{"compound": "tetragonal ZrO2", "space_group": "P4_2/nmc", "system": "Ni atom occupying a Zr lattice site", "method": "DD-RSH-CAM", "remark": "less sure for a partly filled d or f shell; this method missed its lab check", "(3+/5+) CTL above the VBM [eV]": 1.46, "(3+/5+) CTL below the CBM [eV]": 5.20, "(-/3+) CTL above the VBM [eV]": 2.16, "(-/3+) CTL below the CBM [eV]": 4.50, "(2-/-) CTL above the VBM [eV]": 2.24, "(2-/-) CTL below the CBM [eV]": 4.42}
{"compound": "pair of Cl-on-S defects facing each other across a suspended 2H-MoS2 monolayer", "method": "HSE06 hybrid DFT", "remark": "such values missed their lab check", "(+/2+) CTL above the VBM [eV]": 0.32, "(+/2+) CTL below the CBM [eV]": 1.91, "Fermi-level position of the +2/+1 charge-state transition, with the vacuum level as zero [eV]": -6.06, "(0/+) CTL above the VBM [eV]": 1.24, "(0/+) CTL below the CBM [eV]": 0.99, "Fermi-level position of the +1/0 charge-state transition, with the vacuum level as zero [eV]": -5.14}
{"compound": "vacancy of S beside a vacancy of S across the layer in free-standing monolayer 2H-WS2", "method": "HSE06 hybrid DFT", "remark": "such values missed their lab check", "(-/0) CTL above the VBM [eV]": 1.91, "(-/0) CTL below the CBM [eV]": 0.45, "Fermi-level position of the 0/-1 charge-state transition, with the vacuum level as zero [eV]": -4.20}
{"compound": "4H-SiC", "system": "carbon divacancy, on the quasi-cubic site of C and the quasi-cubic site of C, net spin 1 μB at charge -1 and 0 μB at charge -2", "method": "r2SCAN meta-GGA", "remark": "this method missed its lab check", "(2-/-) CTL above the VBM [eV]": 2.42, "(2-/-) CTL below the CBM [eV]": 0.19}
{"compound": "rhombohedral ZnInGaO4", "space_group": "R3m", "system": "Sr atom occupying a Ga lattice site", "method": "DD-RSH-CAM", "remark": "a lower state may be missing; the host's gap may be too wide; this method missed its lab check", "(-/0) CTL above the VBM [eV]": 2.05, "(-/0) CTL below the CBM [eV]": 2.41}
{"compound": "interstitial Rh solute atom in hydrogenated amorphous silicon carbonitride SiCN:H (39% H)", "system": "mean over cells' lowest sites", "method": "r²SCAN+rVV10 on r²SCAN geometries", "remark": "not checked against measurements; the glass is a bond-switching model", "(0/+) CTL above the VBM [eV]": 1.70, "(-/0) CTL above the VBM [eV]": 1.87}
{"compound": "cubic Y2O3", "space_group": "Ia-3", "system": "Au interstitial", "method": "HSE06 hybrid DFT", "remark": "a lower state may be missing; spin-orbit coupling matters here, and is left out; the carriers may be the host's own; less sure for a partly filled d or f shell; a charge may not be stable; an unsure finite-size correction; the host's gap may be too narrow; this method missed its lab check", "(4+/5+) CTL above the VBM [eV]": 0.01, "(4+/5+) CTL below the CBM [eV]": 5.64}
{"compound": "tetragonal perovskite BaTiO3", "system": "Ru atom occupying a Ti lattice site", "method": "G0W0 from r²SCAN + r²SCAN relaxation energies", "remark": "the perfect host is probably unstable at 0 K; less sure for a partly filled d or f shell; a charge may not be stable; the host's gap is unsure; a doubtful quasiparticle; not converged with the cell's size; not checked against measurements", "(3+/4+) CTL above the VBM [eV]": 0.36}
{"compound": "Ti on an inner site of S in free-standing monolayer TiS3", "method": "r²SCAN+rVV10 + SOC", "remark": "such values missed their lab check", "(+/2+) CTL above the VBM [eV]": -0.30, "(+/2+) CTL below the CBM [eV]": 0.81, "Fermi-level position of the +2/+1 charge-state transition, with the vacuum level as zero [eV]": -5.88}
{"compound": "alpha-AlF3", "space_group": "R-3c", "system": "W interstitial", "method": "HSE06 hybrid DFT", "remark": "a lower state may be missing; not converged with the cell's size; spin-orbit coupling matters here, and is left out; less sure for a partly filled d or f shell; the host's gap may be too narrow; this method missed its lab check", "(0/+) CTL above the VBM [eV]": 7.00, "(0/+) CTL below the CBM [eV]": 3.53, "(-/0) CTL above the VBM [eV]": 8.93, "(-/0) CTL below the CBM [eV]": 1.61, "(2-/-) CTL above the VBM [eV]": 9.67, "(2-/-) CTL below the CBM [eV]": 0.87}
{"compound": "Si", "system": "substitutional Au impurity, net spin 2 μB at charge +1 and 1 μB at charge 0", "method": "r2SCAN meta-GGA", "remark": "the spin is unsure; this method missed its lab check", "(0/+) CTL above the VBM [eV]": 0.13, "(0/+) CTL below the CBM [eV]": 0.65, "experiment": "Si (Fd-3m): defect level above the valence band 0.33 eV (for Au, donor, electrical), defect level below the conduction band 774 meV (for Au, donor)"}
{"compound": "zinc-blende CdS", "space_group": "F-43m", "system": "P on Cd's site", "method": "G0W0 from r²SCAN + r²SCAN relaxation energies", "remark": "an unsure finite-size correction; not converged with the cell's size; not checked against measurements", "(+/3+) CTL above the VBM [eV]": 1.08}
{"compound": "ferroelectric orthorhombic HfO2", "system": "defect pair of a N atom occupying an O lattice site and a Si atom occupying a Hf lattice site, in its lowest form at each charge", "method": "HSE06 hybrid DFT", "remark": "not checked against measurements", "(+/3+) CTL above the VBM [eV]": 2.18, "pressure coefficient of the (+3/+1) charge transition level with respect to the valence band edge [meV/GPa]": 12, "d(EC − ET)/dp, +3/+1 level [meV/GPa]": -3}
{"compound": "alpha-Al2O3", "system": "O vacancy, net spin 0 μB at charge +2 and 1 μB at charge +1", "method": "r2SCAN meta-GGA", "remark": "this method missed its lab check", "(+/2+) CTL above the VBM [eV]": 2.62, "(+/2+) CTL below the CBM [eV]": 4.53}
{"compound": "α-As2Se3", "system": "Mo interstitial", "method": "r²SCAN+rVV10 with HSE06 band edges", "remark": "a lower state may be missing; less sure for a partly filled d or f shell; a charge may not be stable", "(2+/3+) CTL above the VBM [eV]": 0.60, "(2+/3+) CTL below the CBM [eV]": 1.40, "(+/2+) CTL above the VBM [eV]": 0.60, "(+/2+) CTL below the CBM [eV]": 1.39}
{"compound": "O_S point defect in a free-standing Cairo-pentagonal PdS2 monolayer", "method": "dielectric-dependent range-separated hybrid r²SCAN", "remark": "a charge is only barely stable; such values missed their lab check", "(-/0) CTL above the VBM [eV]": 2.66, "(-/0) CTL below the CBM [eV]": 0.09, "Fermi-level position of the 0/-1 charge-state transition, with the vacuum level as zero [eV]": -3.86}
{"compound": "bixbyite In2O3", "system": "C atom occupying an In lattice site, on the 24d site with 6 O neighbours at a mean 2.19 Å", "method": "r²SCAN with HSE06 band edges + a hydrogenic model with r²SCAN's band mass", "remark": "the host's gap may be too narrow; this method missed its lab check", "(0/+) CTL above the VBM [eV]": 2.58, "(0/+) CTL below the CBM [eV]": 0.03}
{"compound": "c-BN", "system": "Fe atom occupying a B lattice site, in its lowest form at each charge", "method": "DD-r²SCAN", "remark": "not checked against measurements", "(0/+) CTL above the VBM [eV]": 1.45, "pressure coefficient of the (+1/0) charge transition level with respect to the valence band edge [meV/GPa]": 17, "d(EC − ET)/dp, +1/0 level [meV/GPa]": -14}
{"compound": "P_Se in free-standing monolayer Janus 2H-MoSSe", "method": "r²SCAN+rVV10 + SOC", "remark": "such values missed their lab check", "(0/+) CTL above the VBM [eV]": -0.34, "(0/+) CTL below the CBM [eV]": 1.94, "Fermi-level position of the +1/0 charge-state transition, with the vacuum level as zero [eV]": -6.15, "(-/0) CTL above the VBM [eV]": 0.47, "(-/0) CTL below the CBM [eV]": 1.13, "Fermi-level position of the 0/-1 charge-state transition, with the vacuum level as zero [eV]": -5.35}
{"compound": "HfZrO4", "space_group": "P21", "system": "Ga on Hf's site, an ordered alloy", "method": "DD-RSH-CAM", "remark": "this method missed its lab check", "(-/+) CTL above the VBM [eV]": 1.95, "(-/+) CTL below the CBM [eV]": 4.79}
{"compound": "P on Se's site in free-standing monolayer WSSe (Janus 2H)", "method": "HSE06 hybrid DFT", "remark": "such values missed their lab check", "(-/0) CTL above the VBM [eV]": 0.56, "(-/0) CTL below the CBM [eV]": 1.68, "Fermi-level position of the 0/-1 charge-state transition, with the vacuum level as zero [eV]": -5.26}
{"compound": "quartz (SiO2)", "space_group": "P3_221", "system": "P interstitial", "method": "r²SCAN with HSE06 band edges", "remark": "a lower state may be missing; an unsure finite-size correction; the host's gap may be too narrow", "(2+/3+) CTL above the VBM [eV]": 1.81, "(2+/3+) CTL below the CBM [eV]": 5.99, "(+/2+) CTL above the VBM [eV]": 2.79, "(+/2+) CTL below the CBM [eV]": 5.01}
{"compound": "GaAs", "system": "Na atom occupying a Ga lattice site", "method": "HSE06 hybrid DFT", "remark": "spin-orbit coupling matters here, and is left out; may be too deep", "(-/0) CTL above the VBM [eV]": 0.30, "(-/0) CTL below the CBM [eV]": 1.06, "(2-/-) CTL above the VBM [eV]": 0.70, "(2-/-) CTL below the CBM [eV]": 0.66}
{"compound": "free-standing 2H-MoTe2 monolayer with Pt at the Te site", "method": "r²SCAN+rVV10 + SOC", "remark": "such values missed their lab check", "(0/+) CTL above the VBM [eV]": -0.23, "(0/+) CTL below the CBM [eV]": 1.27, "Fermi-level position of the +1/0 charge-state transition, with the vacuum level as zero [eV]": -5.18, "(-/0) CTL above the VBM [eV]": 0.96, "(-/0) CTL below the CBM [eV]": 0.08, "Fermi-level position of the 0/-1 charge-state transition, with the vacuum level as zero [eV]": -3.99}
{"compound": "2H-WSe2", "system": "Mg atom occupying a W lattice site", "method": "r²SCAN+rVV10 with HSE06 band edges", "(-/0) CTL above the VBM [eV]": 0.38, "(-/0) CTL below the CBM [eV]": 1.12, "(2-/-) CTL above the VBM [eV]": 1.07, "(2-/-) CTL below the CBM [eV]": 0.43}
{"compound": "β-Si3N4", "space_group": "P63/m", "system": "interstitial P", "method": "DD-RSH-CAM", "remark": "a lower state may be missing; this method missed its lab check", "(+/2+) CTL above the VBM [eV]": 2.25, "(+/2+) CTL below the CBM [eV]": 4.63, "(0/+) CTL above the VBM [eV]": 3.08, "(0/+) CTL below the CBM [eV]": 3.80, "(-/0) CTL above the VBM [eV]": 3.79, "(-/0) CTL below the CBM [eV]": 3.10}
{"compound": "substitutional defect N_S in an unsupported 1T-SnS2 sheet one monolayer thick", "method": "rev-vdW-DF2", "remark": "such values missed their lab check", "(-/0) CTL above the VBM [eV]": 0.93, "(-/0) CTL below the CBM [eV]": 0.56, "Fermi-level position of the 0/-1 charge-state transition, with the vacuum level as zero [eV]": -6.02}
{"compound": "Cl adatom on free-standing monolayer GeS (puckered)", "method": "rev-vdW-DF2", "remark": "one charge is never the lowest in HSE06 (negative U); such values missed their lab check", "(0/+) CTL above the VBM [eV]": 0.45, "(0/+) CTL below the CBM [eV]": 1.21, "Fermi-level position of the +1/0 charge-state transition, with the vacuum level as zero [eV]": -4.71}
{"compound": "beta-Ga2O3", "space_group": "C2/m", "system": "vacancy of O next to interstitial H, on the O site with 3 Ga neighbours at a mean 1.91 Å, net spin 1 μB at charge +2 and 0 μB at charge +1, in a metastable form at charge +1", "method": "HISS", "remark": "one charge is never the lowest (negative U); the pair isn't bound at some charges; this method missed its lab check", "(+/2+) CTL above the VBM [eV]": 2.95, "(+/2+) CTL below the CBM [eV]": 2.44}
{"compound": "substitutional nitrogen impurity (N_O) in amorphous In-Ga-Zn-O of composition In:Ga:Zn = 2:2:1", "system": "at an O site originally bonded to Ga at 1.93 Å, In at 2.09 Å, Zn at 2.15 Å, In at 2.15 Å", "method": "r2SCAN meta-GGA", "remark": "a learned potential made the glass; not checked against measurements, and a related check on crystals missed; one site in one model", "(-/+) CTL above the VBM [eV]": 0.69}
{"compound": "rhombohedral YOF", "system": "H atom occupying a F lattice site", "method": "G0W0 from r²SCAN + r²SCAN relaxation energies", "remark": "the carriers may be the host's own; a charge may not be stable; the host's gap may be too narrow; not converged with the cell's size; not checked against measurements", "(2-/-) CTL above the VBM [eV]": 6.92}
{"compound": "interstitial Ru in amorphous MgSiO3", "system": "mean over cells' lowest sites", "method": "r²SCAN+rVV10 on r²SCAN geometries", "remark": "not checked against measurements; a learned potential made the glass", "(2+/3+) CTL above the VBM [eV]": 1.28, "(+/2+) CTL above the VBM [eV]": 1.65, "(-/+) CTL above the VBM [eV]": 2.79}